Simulation summary

When triclinic ZnAl2Se3S (P1, No. 1) is calculated with DFT (r2SCAN) (remark: signs depend on the cell's orientation), the piezoelectric charge constant (d21) is -0.1 pC/N, the piezoelectric charge constant (d22) is 0.1 pC/N, the piezoelectric charge constant (d23) is 0.2 pC/N, the piezoelectric charge constant (d24) is -0.2 pC/N, the piezoelectric charge constant (d25) is -2.5 pC/N and the piezoelectric charge constant (d26) is -0.1 pC/N.

We ran DFT (r2SCAN) on Bi6ZnO8(SO4)2 (C2) and found that its εs is 24.

We ran DFT (r2SCAN) on tetragonal HfZn2Sn (P4/mmm, No. 123) and found that its λe-ph is 0.34, its proportion of the total e-ph coupling strength λ carried by the three lowest-lying branches is 40 %, its superconducting transition temperature is 0.00 K, its anisotropic superconducting transition temperature is 0.00 K, its electronic specific heat coefficient γ including electron-phonon enhancement is 3.8 mJ/(K² mol of formula units) and its density of states at the Fermi level for both spins is 0.30 per eV per atom.

When trigonal CuGaSe2 (P3m1, No. 156) is calculated with r²SCAN with spin–orbit coupling (remark: The undoped crystal's own electrons and holes change the coefficient by 10 μV/K or more up to 10²⁰ per cm³ at 300 K, up to 10²¹ at 600 K and up to 10²¹ at 900 K, and the second set's often at heavier doping and lower temperature too. Those values, of which some even have their sign reversed, hang on the overlap, and on giving electrons and holes the same relaxation time. r2SCAN can close a real gap. HSE06 gives these bands no gap), the thermopower S (undoped, T = 300 K) is -29 uV/K, the thermopower S (undoped, T = 600 K) is -22 uV/K and the thermopower S (undoped, T = 900 K) is -29 uV/K.